Computed values

Task: estimate the rev-vdW-DF2//r²SCAN+rVV10 result for HCOOH on hydroxylated α-cristobalite SiO2(101) with 4.9 Q3 silanols per nm² (adsorbed without dissociation, 0.61/nm²) (remark: the same calculation in r2SCAN+rVV10 missed its lab check).
Answer: electronic adsorption energy ΔE_ads, exothermic negative -0.79 eV

Task: estimate the LAK on r²SCAN geometries result for an O atom (bonded to 3 In and 1 Ga; 3.80 Å from the defect) at interstitial H (charge +1; as a hydroxyl; nearest metals In at 2.6 Å, Zn at 2.7 Å, In at 2.7 Å, Ga at 2.7 Å and In at 2.8 Å) in amorphous indium gallium zinc oxide with an atomic ratio of In:Ga:Zn = 3:1:1 (remark: such values missed their lab check; a learned potential made the glass).
Answer: oxygen-17 quadrupolar coupling C_Q 2.68 MHz

Q: What does optB88-vdW//rev-vdW-DF2 give for the step in which adsorbed CH2CO and adsorbed O react to give adsorbed CHCO and adsorbed OH on Pt(111) (remark: not checked against measurements)?
A: The energy change of the surface reaction, each species adsorbed on its own is 0.03 eV.

Q: What does ωB97M-V//ωB97X-D3(BJ) give for gas-phase ligand exchange between RhCl(CO)2 and AlH(CH3)2 to form RhH(CO)2 and Al(CH3)2Cl?
A: The Eckart tunneling correction factor for the highest transition state at 100 °C is 1, the Eckart tunneling correction factor for the highest transition state at 200 °C is 1, the Eckart tunneling correction factor for the highest transition state at 300 °C is 1 and the Eckart tunneling correction factor for the highest transition state at 400 °C is 1.

Q: What does PBE0-D3(BJ)//ωB97X-D3(BJ) give for the gas-phase dissociation InMeF(dmp) → InF(dmp) + CH3 (dmp: 3-dimethylaminopropyl) (remark: not checked against measurements)?
A: The ΔE_diss(0 K) is 2.66 eV.

Task: estimate the ωB97M-V//ωB97X-D3(BJ) result for the gas-phase electron-impact dissociative ionization e + VO2Br → VO2⁺ + Br + 2e (remark: not checked against measurements).
Answer: thermodynamic energy threshold E_thr at 0 K 12.15 eV

Task: estimate the r²SCAN with HSE06 band edges result for interstitial F in rhombohedral BaTiO3 (space group R3m) (remark: a lower state may be missing; the host's gap is unsure; the carriers probably lie mostly on the host's atoms).
Answer: (+1/−1) CTL above the VBM 2.65 eV and (+1/−1) CTL below the CBM 1.30 eV

Q: What does r²SCAN with half a core hole give for an O atom (neighbours Zn at 2.07 Å (which has 4 O), In at 2.15 Å (5 O), In at 2.20 Å (5 O), In at 2.25 Å (5 O); 3.34 Å from the defect) at an O vacancy (charge +2; the missing O was bonded to 3 In and 1 Zn; nearest metals Zn at 1.9 Å, In at 1.9 Å, In at 2.6 Å, In at 2.9 Å and In at 3.0 Å) in amorphous indium gallium zinc oxide with an atomic ratio of In:Ga:Zn = 3:1:2 (convolved with a 1 eV broadening function, energies calibrated on the observed peak of ZnO) (remark: not checked against measurements; a learned potential made the glass)?
A: The oxygen K-edge photoabsorption cross section at peak 1 of 2 is 1.57 Mb and the O K-edge XANES peak height (absolute cross section, 2nd of 2 peaks) is 0.97 Mb.

Q: What does DFT-r2SCAN give for an O atom (neighbours Ga at 1.83 Å (which has 5 O), In at 2.08 Å (5 O), In at 2.35 Å (5 O); 3.04 Å from the defect) at an O vacancy (charge +1; the missing O was bonded to 1 In and 2 Ga; nearest metals In at 1.7 Å, Ga at 2.0 Å, Ga at 2.0 Å, Ga at 3.6 Å and Ga at 3.8 Å) in amorphous indium gallium zinc oxide with an atomic ratio of In:Ga:Zn = 1:2:1 (remark: not checked against measurements; a learned potential made the glass; this form is never the stable one in HSE06)?
A: The contact hyperfine parameter for O-17 is -63.4 MHz, the ¹⁷O hyperfine coupling A_xx (smallest-magnitude principal value) is -55.5 MHz, the intermediate-magnitude ¹⁷O A-tensor principal component is -55.8 MHz and the largest-magnitude principal value of the ¹⁷O hyperfine tensor is -79.0 MHz.

Task: estimate the LAK on r²SCAN geometries result for an In atom (bonded to 6 O at 2.07 to 2.34 Å) (the lower in coupling of 2 such) in amorphous In2O3 (a-In2O3) (pristine structure from quench run 1) (remark: such values missed their lab check, which had only other elements; a learned potential made the glass).
Answer: ¹¹⁵In NMR quadrupolar coupling parameter C_Q -140 MHz

Q: What does B3LYP-D4/C-PCM with 12 explicit outer waters give for the uncharged aqueous species [CeF2(OH)(H2O)3] (octahedral, S = 1/2)?
A: The mean bond length ⟨Ce–F⟩ is 2.258 Å, the average Ce–OH bond length is 2.358 Å, the mean Ce–O(aqua) distance is 2.631 Å, the number of hydrogen bonds donated to outer-sphere water molecules is 6 and the count of accepted hydrogen bonds from outer-sphere water is 6.

Q: What does transition-state theory on rev-vdW-DF2//r²SCAN+rVV10 give for the reaction [C5H7O2]* + Ru(tmm)(CO)3 → [C5H7O2]Ru(tmm)(CO)2* + CO (Ru(tmm)(CO)3 = tricarbonyl(trimethylenemethane)ruthenium) at a full inhibitor layer of acetylacetone (enol) (bound by Hacac → C5H7O2* + ½ H2; 2.5 per nm²) on clean ruthenium (0001) surface (1.57 nm² supercell, gas pressure 10 Pa) (remark: not checked against measurements; with estimated vibrations)?
A: The log10(r_net / s⁻¹) per site at 150 °C, competing reactions neglected is -15.2, the log10(r_net / s⁻¹) per site at 250 °C, competing reactions neglected is -12.6 and the log10(r_net / s⁻¹) per site at 350 °C, competing reactions neglected is -10.7.